Calculated properties

monoclinic Na2PbO3 [C2/m] by r2SCAN → density 6.41 g/cm³, energy above competing phases -109 meV/atom, cohesive energy 3.74 eV/atom
tetragonal BaPbCl2F2 [P4mm] by r²SCAN+rVV10 → density 5.85 g/cm³, energy above competing phases 13 meV/atom, cohesive energy 4.51 eV/atom